DFT results

When S migration by the interstitial mechanism in TiAlN2 (I41/amd) (at rest S takes a site of N and pushes that atom out, in the slowest direction, along [001]) is calculated with r2SCAN + harmonic transition-state theory (remark: not checked against measurements; the small cell strains the interstitial, raising its energy; the small cell strains the saddle, raising its energy; one saddle of the network is mostly a move of host atoms, with an assumed prefactor; a lower path may have been missed; most of the impurity would be trapped at vacancies, so a measured diffusivity would be lower), the log₁₀[D(100 °C)/(m² s⁻¹)] is -57.7, the log₁₀[D(400 °C)/(m² s⁻¹)] is -34.8, the log₁₀[D(800 °C)/(m² s⁻¹)] is -24.3, the apparent activation energy of the diffusion coefficient at 400 °C is 3.79 eV and the common logarithm of the diffusion frequency factor D₀ in m²/s at 400 °C is -6.4.

When F2 on an initially clean (10-10) surface of GaN (coverage 1.01 per nm², reacted: split into 2 × F (on Ga), 1 F-F bond opened) is calculated with RPBE-D3//r2SCAN+rVV10 (remark: not checked against measurements), the E_ads for reactive adsorption from the gas phase (negative if exothermic) is -5.09 eV.